compound & functional & remark & Al-C bond length in the transition state (breaking bond) [Å] & imaginary frequency of the transition state (magnitude, rigid slab) [cm-1] & q_Bader(ads) at the TS [e] & ΔE_ZPE‡ for the forward reaction [eV] \\
\hline
Al(CH3)Cl2* dissociation into AlCl2* and CH3* on the Al-terminated θ-CuAl2(001) surface & rev-vdW-DF2 & - & 2.71 & 109 & -0.75 & -0.01 \\
elementary step Al(CH3)* + * → Al* + CH3* on IrAl(110) (Al/Ir termination) & rev-vdW-DF2 & the barrier may be too low, as DFT didn't follow the whole path & 2.67 & 65 & 0.66 & -0.02 \\